Computed values

HfO2 (Pca21), Ti on Hf's site next to a vacancy of O, charge +1, spin 1/2, on the O site with 4 Hf at a mean 2.18 Å, about C1 symmetry, nucleus: Hf with 7 O at 2.03 to 2.26 Å, 3.36 Å from the atom with the most spin by PBEsol on HSE06 geometries (remark: hardly checked against measurements for such a metal; the electron may be partly the host's own; the isotropic part lacks core polarization) -> ¹⁷⁷Hf isotropic hyperfine parameter a_iso 14.1 MHz, ¹⁷⁷Hf anisotropic hyperfine parameter b (A∥ = a + 2b) -0.36 MHz